Formula & Symmetry & Case & Method & Remark & Result \\
\hline
wurtzite GaN & P63mc, #186 & (Sn_Ga–V_N) defect complex, defect charge +1, electron spin 1/2, point symmetry ~C1 & DD-PBE0 on HSE06 geometries & - & spin population summed over all Ga atoms 0.51 electrons; spin population summed over all N atoms 0.37 electrons; spin population summed over all Sn atoms 0.12 electrons \\
rutile SnO2 & - & (Ga_Sn–Ta_Sn) defect complex, charge state +1, total spin 1/2, point group approx. Cs & r2SCAN on HSE06 geometries & - & spin population summed over all Ga atoms -0.01 electrons; spin population summed over all O atoms 1.03 electrons; spin population summed over all Sn atoms -0.02 electrons; spin population summed over all Ta atoms 0.00 electrons \\
ordered Hf0.5Zr0.5O2 & Pc, #7 & (Ga_Hf–H_i) defect complex, ferroelectric orthorhombic phase with alternating (001) planes of Hf and Zr, q = -1, S = 1/2, near-C1 symmetry & PBEsol on HSE06 geometries & this charge is never the stable one & spin population summed over all Ga atoms 0.28 electrons; spin population summed over all H atoms 0.20 electrons; spin population summed over all Hf atoms 0.03 electrons; spin population summed over all O atoms 0.40 electrons; spin population summed over all Zr atoms 0.07 electrons \\
low quartz (SiO2) & - & (Ga_Si–S_O) defect complex, defect charge +2, electron spin 1/2, point symmetry ~C1 & r2SCAN on HSE06 geometries & - & spin population summed over all Ga atoms 0.00 electrons; spin population summed over all O atoms 0.30 electrons; spin population summed over all S atoms 0.69 electrons; spin population summed over all Si atoms 0.00 electrons \\
zinc-blende GaP & F-43m & Pt on Ga's site, charge -2, spin 1/2, about Cs symmetry & PBEsol on HSE06 geometries & - & spin population summed over all Ga atoms 0.17 electrons; spin population summed over all P atoms 0.50 electrons; spin population summed over all Pt atoms 0.33 electrons \\
InGaZnO4 & P2/m & Mn on Ga's site, Ga and Zn ordered in rows, charge -1, spin 5/2, about Cs symmetry & hybrid DFT (HSE06) & - & spin population summed over all Ga atoms 0.01 electrons; spin population summed over all In atoms 0.01 electrons; spin population summed over all Mn atoms 4.63 electrons; spin population summed over all O atoms 0.33 electrons; spin population summed over all Zn atoms 0.02 electrons \\
periclase (MgO) & - & (Ga_Mg–N_O) defect complex, q = +1, S = 1/2, approximately C_2v symmetry & DD-PBE0 on HSE06 geometries & - & spin population summed over all Ga atoms -0.01 electrons; spin population summed over all Mg atoms 0.06 electrons; spin population summed over all N atoms 0.81 electrons; spin population summed over all O atoms 0.14 electrons \\
bixbyite In2O3 & Ia-3 & Ga on In's site next to N on O's site, charge +3, spin 1, on the In site with 6 O at a mean 2.19 Å, about C1 symmetry & hybrid DFT (HSE06) & the ground state is unsure & spin population summed over all Ga atoms 0.04 electrons; spin population summed over all In atoms 0.03 electrons; spin population summed over all N atoms 1.16 electrons; spin population summed over all O atoms 0.76 electrons \\
c-Si & - & (Ga_Si–Te_Si) defect complex, charge state 0, total spin 1/2, approximate point group C3v & PBEsol on HSE06 geometries & the cell is far too small for this state; sensitive to the k-mesh & spin population summed over all Ga atoms 0.02 electrons; spin population summed over all Si atoms 0.96 electrons; spin population summed over all Te atoms 0.03 electrons \\
β-Ga2O3 & - & K_Ga center, Q = +2, S = 2, Ga site, CN 4, avg. d(Ga–O) = 1.84 Å, ~C1 & PBEsol on HSE06 geometries & a lower, rearranged state exists; the ground state is unsure & spin population summed over all Ga atoms -0.05 electrons; spin population summed over all K atoms 0.08 electrons; spin population summed over all O atoms 3.97 electrons \\